At the DFT (r2SCAN) level, tetragonal GeMg4Rh5 (P4/mmm, #123) shows a per-atom electron population of the occupied Rh(4d) states of 8.7, an occupied Rh 4d band center relative to the Fermi level of -2.16 eV, a per-atom electron population of the occupied Ge(4s) states of 1.3, an occupied Ge 4s band center relative to the Fermi level of -10.09 eV, a per-atom electron population of the occupied Ge(4p) states of 2.7 and an occupied Ge 4p band center relative to the Fermi level of -4.74 eV.